* Mn₂FeCo (space group P4/mmm): revPBE D(E_F) 0.803 states/eV per atom, average v_F 2.600 10⁵ m/s, spin polarization around the Fermi energy 80.30 %, largest local magnetic moment (spin contribution) 2.635 Bohr magnetons
* Au₄PbSnP₄ (space group Amm2), (001) in-plane biaxial strain of -1.5%: DFT-PBE (remark: doubtful) D(E_F) 0.330 states/eV per atom
* TaZn₂ (space group Fd3̄m), uniaxial strain ε = +0.5% along [111]: r2SCAN+SOC D(E_F) 0.387 states/eV per atom, ΔE vs. the undeformed cell 0.301 meV/atom, σ_uniaxial (tensile > 0) 1.292 GPa
* ZnCdO₂ (space group P4/mmm): rVV10 D(E_F) 0.059 states/eV per atom